Simulation summary

* Ag$_2$Mn$_3$O$_{14}$P$_4$ in P$\bar{1}$: r2SCAN+U total magnetic moment per atom 0.00 Bohr magnetons per atom